First-principles data

Compound  Space group  Case  Theory  Result
InGa4As3Sb2  R3m  -  SG4  density of states within about 0.2 eV of the Fermi level 0.030 states/eV per atom
Sc5Co4Ga  P4/mmm  (101) surface, 9.2 Å film  rev-vdW-DF2  density of states within about 0.2 eV of the Fermi level 0.742 states/eV per atom; largest spin moment on one atom 0.921 μB